DFT results

[ωB97X-D3(BJ)] gaseous TiF4, name: titanium tetrafluoride: distance between the central Ti atom and a coordinating F atom = 1.744 Å, smallest ∠(F–Ti–F) = 109 °, ∠(F–Ti–F)_max = 110 °